First-principles data

Q: What does DD-PBE0 give for interstitial O2 in low-density a-InGaZnO4 (4.75 g/cm³) (site bordering a void, geometry at charge 0: spin-triplet O2, both O atoms without metal bonds) (remark: a learned potential made the glass; not checked against measurements, and a related check on crystals missed; one site in one model)?
A: The E_c − ε(2−/0) is 0.86 eV, the E_c − ε(−/0) is 1.00 eV and the E_c − ε(2−/−) is 0.73 eV.